First-principles data

Task: estimate the r2SCAN with independent particles and HSE06's gap result for LaMg2NbN4 (I-42m).
Answer: Abbe number 17.2, polarization anisotropy of the absorption onset 0.28 eV, IPA optical dielectric constant 6.20, theoretical maximum solar cell efficiency for a film 500 nm thick 0.1 % and absorption coefficient at 589 nm 0.00 per μm

Q: What does r2SCAN with independent particles and HSE06's gap give for FrH (No. 225)?
A: The Abbe number is 9.0, the polarization anisotropy of the absorption onset is 0.00 eV, the IPA optical dielectric constant is 3.14, the theoretical maximum solar cell efficiency for a film 500 nm thick is 6.8 % and the absorption coefficient at 589 nm is 0.00 per μm.

Q: What does r2SCAN with independent particles and G0W0's gap give for ZrO(O2) (No. 11)?
A: The Abbe number is 57.1, the polarization anisotropy of the absorption onset is 0.14 eV, the IPA optical dielectric constant is 3.68, the theoretical maximum solar cell efficiency for a film 500 nm thick is 0.0 % and the absorption coefficient at 230 nm is 0.00 per μm.

Task: estimate the r2SCAN with independent particles and HSE06's gap result for Be2In2Si2O7 (No. 7).
Answer: Abbe number 9.2, polarization anisotropy of the absorption onset 0.08 eV, IPA optical dielectric constant 3.77, theoretical maximum solar cell efficiency for a film 500 nm thick 1.5 % and absorption coefficient at 589 nm 0.00 per μm

Q: What does r2SCAN with independent particles and HSE06's gap give for Ba4HfTi3O12 (I4mm)?
A: The Abbe number is 23.9, the polarization anisotropy of the absorption onset is 0.29 eV, the IPA optical dielectric constant is 4.75, the theoretical maximum solar cell efficiency for a film 500 nm thick is 0.0 % and the absorption coefficient at 589 nm is 0.00 per μm.

Task: estimate the r2SCAN with independent particles and HSE06's gap result for Rb3MgTiBr9 (P-31m).
Answer: Abbe number 6.4, polarization anisotropy of the absorption onset 0.05 eV, IPA optical dielectric constant 3.60, theoretical maximum solar cell efficiency for a film 500 nm thick 6.0 % and absorption coefficient at 589 nm 0.00 per μm

Q: What does r2SCAN with independent particles and HSE06's gap give for Cu4Mg2HfTiO8 (No. 5)?
A: The Abbe number is 9.8, the polarization anisotropy of the absorption onset is 0.01 eV, the IPA optical dielectric constant is 5.01, the theoretical maximum solar cell efficiency for a film 500 nm thick is 4.0 % and the absorption coefficient at 589 nm is 0.00 per μm.

Task: estimate the r2SCAN with independent particles and HSE06's gap result for Pb4HfTiO8 (No. 117).
Answer: Abbe number 14.4, polarization anisotropy of the absorption onset 0.12 eV, IPA optical dielectric constant 5.10, theoretical maximum solar cell efficiency for a film 500 nm thick 2.1 % and absorption coefficient at 589 nm 0.00 per μm

Task: estimate the r2SCAN with independent particles and G0W0's gap result for rock-salt MgSe (Fm-3m).
Answer: Abbe number 22.6, polarization anisotropy of the absorption onset 0.00 eV, IPA optical dielectric constant 5.42, theoretical maximum solar cell efficiency for a film 500 nm thick 0.0 % and absorption coefficient at 589 nm 0.00 per μm
In experiments on it, the electronic permittivity is 5.9 (rock salt).

Task: estimate the r2SCAN with independent particles and HSE06's gap result for Ba4BiZr2SbO12 (No. 146).
Answer: Abbe number 26.1, polarization anisotropy of the absorption onset 0.00 eV, IPA optical dielectric constant 4.38, theoretical maximum solar cell efficiency for a film 500 nm thick 0.0 % and absorption coefficient at 589 nm 0.00 per μm

Q: What does r2SCAN with independent particles and HSE06's gap give for Ba2ZrSbO6 (No. 146)?
A: The Abbe number is 15.5, the polarization anisotropy of the absorption onset is 0.00 eV, the IPA optical dielectric constant is 4.55, the theoretical maximum solar cell efficiency for a film 500 nm thick is 2.2 % and the absorption coefficient at 589 nm is 0.00 per μm.

Q: What does r2SCAN with independent particles and HSE06's gap give for rock-salt RbH?
A: The Abbe number is 16.2, the polarization anisotropy of the absorption onset is 0.00 eV, the IPA optical dielectric constant is 2.57, the theoretical maximum solar cell efficiency for a film 500 nm thick is 0.1 % and the absorption coefficient at 589 nm is 0.00 per μm.